Formula, Space group, Case, Method, Remark, Result
near-interface N_O in an a-Al2O3/a-In3GaZn2O8 stack, -, "0.1 Å into the amorphous In3GaZn2O8 from interface 1, at a site bonded to 1 Al + 1 Ga + 1 In, Fermi level at the VBM of amorphous In3GaZn2O8, against N2 molecules and O2 molecules", HSE, one site in one model; not converged with the cell's size; not checked against measurements, formation energy (charge +1) 3.29 eV
InGaZnO4, P2/m, "Ga on Zn's site next to interstitial O, with its cations ordered, net spin 1 μB at charge 0 and 0 μB at charge -1", r2SCAN + one-dimensional multiphonon theory with HSE06 coupling, "one charge is never the lowest (negative U); from an extrapolated curve; other routes probably dominate; such values missed their lab check badly, and real capture can be far faster", direct multiphonon capture cross-section at 300 K (hole capture at charge -1) 4.1e-15 cm²
bare α-Al2O3(0001), -, "surface Al atom (bonded to 3 O, and to N of the adsorbate; 0.4 Å above the adsorbate-free surface's top heavy atom) beside intact adsorbed SiH2(NMe2)2, coverage 0.73 per nm²", PBEsol ΔSCF on r2SCAN+rVV10 geometries, "its lab check passed, but had no case like this; partly dissociated, with a bond stretched by over 18%; a bond of the surface opens", core-level Al 2p3/2 binding-energy shift (relative to the substrate's own line) -0.21 eV
H2* → 2 H* on aluminum-terminated Al3Ta(110) precovered with 15.8 tantalum atoms per square nanometre, -, surface cell area 1.4 nm², RPBE//rev-vdW-DF2, it binds differently on the clean surface, "energy of the transition state less that on the clean surface, both relative to the gas -1.25 eV"
gas-phase conversion of WF6 to WBrF5 via protonolysis by HBr with release of HF, -, -, ωB97X-D3(BJ), -, W-F distance (reacting bond in the first reactant) 1.84 Å; W-F Mayer bond order (reacting bond in the first reactant) 1.09; Hirshfeld charge on the W in the first reactant 0.99 e; H-Br distance (reacting bond in the second reactant) 1.42 Å; H-Br Mayer bond order (reacting bond in the second reactant) 0.99
α-cristobalite SiO2(101) with 4.9 Q³ silanols/nm², -, "Si atom (in C2H6ClO3Si; bonded to O, C and Cl, and to O of the surface) of the adsorbed product of the step O-SiMe2Cl* + O3 → O-SiMeCl(OOOMe)* (earlier: SiMe2Cl2 binds at O-H and loses Cl as HCl), adsorption density 0.61 nm⁻²", HSE06 ΔSCF on r2SCAN+rVV10 geometries, "its lab check passed, but had no case like this; the product may have lower forms", "core-level Si 2p3/2 binding energy (from the vacuum level of the adsorbate-free surface, calibrated to one measured line) 108.29 eV; core-level Si 2p3/2 binding-energy shift (relative to the substrate's own line) -0.41 eV"
a shorted capacitor of polar (Pca21) Hf0.5Zr0.5O2 (001) between N-ended TiN(111) electrodes, -, "8 cation planes thick, ordered alloy, rock-salt TiN strained to fit the film, abrupt single-domain model, polarization counted from cubic fluorite, with 1/2 O removed for each outermost cation at its top interface, polarized toward the top interface", PBEsol on r2SCAN+rVV10 geometries, not checked against measurements; an electrode reconstructed; an electrode reconstructed in the reference capacitor, shift of the top interface's electron barrier from the stoichiometric interface's -1.44 eV
gallium nitride, -, "Ga-site Rh, charge +1, spin 1/2, about C1 symmetry, nucleus: Ga with 4 N at 1.93 to 1.98 Å, 3.25 Å from the atom with the most spin", DD-PBE0 on HSE06 geometries, the isotropic part lacks core polarization, isotropic ⁶⁹Ga hyperfine coupling a 33.2 MHz; axial ⁶⁹Ga hyperfine coupling b (A∥ = a + 2b) 2.98 MHz